{"compound": "Ga2Te3", "space_group": "I41md", "method": "r2SCAN+rVV10", "1D u_rms(Ga) at 298 K [Å]": 0.136, "1D u_rms(Te) at 298 K [Å]": 0.155}
{"compound": "YbBr2", "space_group": "Pbca", "method": "r2SCAN+rVV10", "1D u_rms(Yb) at 298 K [Å]": 0.119, "1D u_rms(Br) at 298 K [Å]": 0.126}
{"compound": "SrCaLaBiO6", "space_group": "Pc", "method": "r²SCAN", "1D u_rms(Sr) at 298 K [Å]": 0.089, "1D u_rms(Ca) at 298 K [Å]": 0.074, "1D u_rms(La) at 298 K [Å]": 0.080, "1D u_rms(Bi) at 298 K [Å]": 0.060, "1D u_rms(O) at 298 K [Å]": 0.097}
{"compound": "CaZnGeO4", "space_group": "Cmcm", "method": "r²SCAN", "1D u_rms(Ca) at 298 K [Å]": 0.081, "1D u_rms(Zn) at 298 K [Å]": 0.095, "1D u_rms(Ge) at 298 K [Å]": 0.072, "1D u_rms(O) at 298 K [Å]": 0.089}
{"compound": "GST124", "space_group": "R3m", "method": "r2SCAN+rVV10", "1D u_rms(Ge) at 298 K [Å]": 0.123, "1D u_rms(Sb) at 298 K [Å]": 0.124, "1D u_rms(Te) at 298 K [Å]": 0.111}
{"compound": "CuAuF4", "space_group": "P-1", "method": "r²SCAN", "1D u_rms(Cu) at 298 K [Å]": 0.116, "1D u_rms(Au) at 298 K [Å]": 0.110, "1D u_rms(F) at 298 K [Å]": 0.144}
{"compound": "potassium zinc pyrophosphate", "space_group": "P42/mnm", "method": "r²SCAN", "1D u_rms(K) at 298 K [Å]": 0.123, "1D u_rms(Zn) at 298 K [Å]": 0.095, "1D u_rms(P) at 298 K [Å]": 0.083, "1D u_rms(O) at 298 K [Å]": 0.111}
{"compound": "Sr3P2S8", "space_group": "R-3c", "method": "r2SCAN+rVV10", "1D u_rms(Sr) at 298 K [Å]": 0.133, "1D u_rms(P) at 298 K [Å]": 0.123, "1D u_rms(S) at 298 K [Å]": 0.136}
{"compound": "KNdPdO3", "space_group": "C2/m", "method": "r²SCAN", "1D u_rms(K) at 298 K [Å]": 0.112, "1D u_rms(Nd) at 298 K [Å]": 0.076, "1D u_rms(Pd) at 298 K [Å]": 0.068, "1D u_rms(O) at 298 K [Å]": 0.092}
{"compound": "lithiowodginite (LiTa3O8)", "method": "r²SCAN", "1D u_rms(Li) at 298 K [Å]": 0.147, "1D u_rms(Ta) at 298 K [Å]": 0.063, "1D u_rms(O) at 298 K [Å]": 0.078}
{"compound": "stillwellite-type BaBAsO5", "method": "r²SCAN", "1D u_rms(Ba) at 298 K [Å]": 0.090, "1D u_rms(B) at 298 K [Å]": 0.081, "1D u_rms(As) at 298 K [Å]": 0.080, "1D u_rms(O) at 298 K [Å]": 0.113}
{"compound": "Mg2OSe", "space_group": "Pmmn", "method": "r²SCAN", "1D u_rms(Mg) at 298 K [Å]": 0.090, "1D u_rms(O) at 298 K [Å]": 0.074, "1D u_rms(Se) at 298 K [Å]": 0.081}
{"compound": "Ca5Ge3O11", "space_group": "P-1", "method": "r²SCAN", "1D u_rms(Ca) at 298 K [Å]": 0.091, "1D u_rms(Ge) at 298 K [Å]": 0.074, "1D u_rms(O) at 298 K [Å]": 0.099}
{"compound": "LiMg(NH3)2(BH4)3", "space_group": "P63/m", "method": "r²SCAN", "1D u_rms(Li) at 298 K [Å]": 0.215, "1D u_rms(Mg) at 298 K [Å]": 0.143, "1D u_rms(B) at 298 K [Å]": 0.155, "1D u_rms(N) at 298 K [Å]": 0.177, "1D u_rms(H) at 298 K [Å]": 0.254}
{"compound": "BaSi7N10", "space_group": "Pc", "method": "r²SCAN", "1D u_rms(Ba) at 298 K [Å]": 0.110, "1D u_rms(Si) at 298 K [Å]": 0.053, "1D u_rms(N) at 298 K [Å]": 0.067}
{"compound": "DyPdBi", "space_group": "F-43m", "method": "r²SCAN", "1D u_rms(Dy) at 298 K [Å]": 0.080, "1D u_rms(Pd) at 298 K [Å]": 0.089, "1D u_rms(Bi) at 298 K [Å]": 0.078}
{"compound": "KIn(CO3)2", "space_group": "R-3", "method": "r²SCAN", "1D u_rms(K) at 298 K [Å]": 0.125, "1D u_rms(In) at 298 K [Å]": 0.092, "1D u_rms(C) at 298 K [Å]": 0.097, "1D u_rms(O) at 298 K [Å]": 0.120}
{"compound": "MnOSe", "space_group": "Pnma", "method": "r2SCAN+rVV10", "1D u_rms(Mn) at 298 K [Å]": 0.086, "1D u_rms(O) at 298 K [Å]": 0.094, "1D u_rms(Se) at 298 K [Å]": 0.092}
{"compound": "trirubidium phosphate", "space_group": "Pnma", "method": "r²SCAN", "1D u_rms(Rb) at 298 K [Å]": 0.135, "1D u_rms(P) at 298 K [Å]": 0.099, "1D u_rms(O) at 298 K [Å]": 0.143}
{"compound": "ZnBeS2", "space_group": "I-42d", "method": "r²SCAN", "1D u_rms(Zn) at 298 K [Å]": 0.093, "1D u_rms(Be) at 298 K [Å]": 0.091, "1D u_rms(S) at 298 K [Å]": 0.079}
{"compound": "SrFe2(P2O7)2", "space_group": "P-1", "method": "r2SCAN+U", "1D u_rms(Sr) at 298 K [Å]": 0.121, "1D u_rms(Fe) at 298 K [Å]": 0.073, "1D u_rms(P) at 298 K [Å]": 0.072, "1D u_rms(O) at 298 K [Å]": 0.097}
{"compound": "Ta2Te3", "space_group": "C2/m", "method": "r2SCAN+rVV10", "1D u_rms(Ta) at 298 K [Å]": 0.083, "1D u_rms(Te) at 298 K [Å]": 0.089}
{"compound": "holmium aluminate perovskite", "method": "r²SCAN", "1D u_rms(Ho) at 298 K [Å]": 0.059, "1D u_rms(Al) at 298 K [Å]": 0.055, "1D u_rms(O) at 298 K [Å]": 0.065}
{"compound": "Fr4RbHg3F12", "space_group": "Im-3m", "method": "r²SCAN", "1D u_rms(Fr) at 298 K [Å]": 0.156, "1D u_rms(Rb) at 298 K [Å]": 0.114, "1D u_rms(Hg) at 298 K [Å]": 0.107, "1D u_rms(F) at 298 K [Å]": 0.193}
{"compound": "AgZn2AlTe4", "space_group": "I-42m", "method": "r2SCAN+rVV10", "1D u_rms(Ag) at 298 K [Å]": 0.152, "1D u_rms(Zn) at 298 K [Å]": 0.130, "1D u_rms(Al) at 298 K [Å]": 0.112, "1D u_rms(Te) at 298 K [Å]": 0.112}
{"compound": "RbDyZnTe3", "space_group": "Cmcm", "method": "r2SCAN+rVV10", "1D u_rms(Rb) at 298 K [Å]": 0.164, "1D u_rms(Dy) at 298 K [Å]": 0.116, "1D u_rms(Zn) at 298 K [Å]": 0.132, "1D u_rms(Te) at 298 K [Å]": 0.116}
{"compound": "Ca5MgTe6", "space_group": "C2/m", "method": "r2SCAN+rVV10", "1D u_rms(Ca) at 298 K [Å]": 0.110, "1D u_rms(Mg) at 298 K [Å]": 0.140, "1D u_rms(Te) at 298 K [Å]": 0.102}
{"compound": "Cu2As", "space_group": "P4/nmm", "method": "r²SCAN", "1D u_rms(Cu) at 298 K [Å]": 0.117, "1D u_rms(As) at 298 K [Å]": 0.095}
{"compound": "Ta5B6", "space_group": "Cmmm", "method": "r²SCAN", "1D u_rms(Ta) at 298 K [Å]": 0.042, "1D u_rms(B) at 298 K [Å]": 0.060}
{"compound": "GaCr5Se8", "space_group": "F-43m", "method": "r²SCAN", "1D u_rms(Ga) at 298 K [Å]": 0.090, "1D u_rms(Cr) at 298 K [Å]": 0.088, "1D u_rms(Se) at 298 K [Å]": 0.087}
{"compound": "TiVO4", "space_group": "Cm", "method": "r2SCAN+U", "1D u_rms(Ti) at 298 K [Å]": 0.065, "1D u_rms(V) at 298 K [Å]": 0.063, "1D u_rms(O) at 298 K [Å]": 0.081}
{"compound": "Li3RhH4", "space_group": "Cmcm", "method": "r²SCAN", "1D u_rms(Li) at 298 K [Å]": 0.143, "1D u_rms(Rh) at 298 K [Å]": 0.093, "1D u_rms(H) at 298 K [Å]": 0.175}